{"compound": "WV(101)", "space_group": "No. 129", "system": "8.2 Å thick layer", "method": "rev-vdW-DF2", "WF [eV]": 4.38}
{"compound": "ZrCo6Si6", "space_group": "P6/mmm", "system": "(10-11) surface, 7.3 Å film", "method": "GGA-PBEsol", "γ_surf [J/m^2]": 2.32}
{"compound": "Mg4Pd5Bi", "space_group": "P4/mmm", "method": "MACE-MPA-0 (machine-learned potential)", "Hill shear modulus [GPa]": 28.04, "modulus of elasticity (Hill average) [GPa]": 76.17, "single-crystal elastic constant C11 [GPa]": 105.6, "single-crystal elastic constant C12 [GPa]": 82.61, "single-crystal elastic constant C13 [GPa]": 75.78, "single-crystal elastic constant C33 [GPa]": 127.2}
{"compound": "Ru2AgCu3", "space_group": "Amm2", "method": "MS1", "remark": "doubtful: it includes the strain energy of another functional's geometry", "ΔE_f [eV atom⁻¹]": 0.48}
{"compound": "AgYS2(100)", "space_group": "No. 5", "system": "16.6 Å thick layer", "method": "HISS", "computed direct gap E_g,dir [eV]": 2.877}
{"compound": "U2Co2In", "space_group": "P4/mbm", "system": "(100) surface, 3.7 Å film", "method": "DFT-LDA", "WF [eV]": 3.65}
{"compound": "Sr2Cu3Se2O2", "space_group": "I4/mmm", "method": "GGA-PBEsol", "remark": "doubtful: a missing or small moment may come from starting with too little spin, or none", "D(E) averaged from about 0.4 eV below to about 0.4 eV above E_F [states/eV per atom]": 0.266}
{"compound": "Ba5As2", "space_group": "C2/c", "system": "(001) surface, 12.9 Å film", "method": "GGA-PBEsol", "WF [eV]": 2.51}
{"compound": "In5PAs4(001)", "space_group": "No. 139", "system": "14.0 Å thick layer", "method": "GGA-PBEsol", "D(E) averaged from about 0.2 eV below to about 0.2 eV above E_F [states/eV per atom]": 0.568}
{"compound": "Al3GaFe4", "space_group": "No. 47", "system": "Mn-on-Fe substitution (next to 6 Al and 2 Ga), 1 in every 16 substituted", "method": "vdW-DF2", "remark": "doubtful: it includes the strain energy of another functional's geometry", "energy of substitution [eV]": 0.03}
{"compound": "YLa4Ca(101)", "space_group": "No. 123", "system": "10.7 Å thick layer", "method": "HSE06 hybrid DFT", "remark": "doubtful: it includes the strain energy of another functional's geometry", "γ_surf [J/m^2]": 0.77}
{"compound": "In5PAs2Sb2(100)", "space_group": "No. 44", "system": "8.8 Å thick layer", "method": "r2SCAN meta-GGA", "γ_surf [J/m^2]": 0.50}
{"compound": "Co3Ru2", "system": "(001)-oriented film, thickness ≈ 13 Å, indexed as {110} in the underlying cubic cell", "method": "v2-sregTM", "remark": "doubtful", "WF [eV]": 4.58}
{"compound": "PbSnSe2", "space_group": "R-3m", "system": "(11-20) surface, 6.4 Å film", "method": "DFT-LDA", "remark": "doubtful: so small a gap may close between the k-points", "computed E_gap [eV]": 0.02}
{"compound": "Au6PdMg2(010)", "space_group": "No. 12", "system": "3.9 Å thick layer", "method": "GGA-PBEsol", "γ_surf [J/m^2]": 1.31}
{"compound": "AlBiB2O6", "space_group": "No. 5", "method": "PBE0", "remark": "doubtful: the cell isn't fully relaxed", "computed largest energy gap near the Fermi level [eV]": 6.385, "computed energy separation between the highest filled and lowest empty states [eV]": 6.385}